- Rb2Mg2AsSb (space group P4mm): N12 bulk modulus 20 GPa
- LiYPdPb (space group F-43m): SevenNet-0 (machine-learned potential) bulk modulus 75 GPa
- Y3Sc2GaN6 (space group C2/m): GGA-PBEsol bulk modulus 182 GPa
- Zn5S2Se2Te (space group Imm2): GGA-PBEsol bulk modulus 66 GPa
- Sr3S2Te (space group P-3m1): GGA-PBEsol bulk modulus 46 GPa
- Sc3RuLiAg (space group I4/mmm): PET-OMat-S (machine-learned potential) bulk modulus 68 GPa
- SnPb3O8 (space group Pm): SevenNet-0 (machine-learned potential) bulk modulus 80 GPa
- Sr2Cu2CdO2S2 (space group I4/mmm): MACE-MPA-0 (machine-learned potential) bulk modulus 64 GPa